r2SCAN gives In₂GeS (I-42d) a density of 4.99 g/cm3, a formation energy ΔE_cp relative to the most competing phases of 16 meV/atom and a crystal binding energy relative to isolated atoms of 3.25 eV/atom.
r2SCAN predicts that Hg₄ZnS₅ (R3m) has a density of 6.92 g/cm3, a formation energy ΔE_cp relative to the most competing phases of 50 meV/atom and a crystal binding energy relative to isolated atoms of 2.15 eV/atom.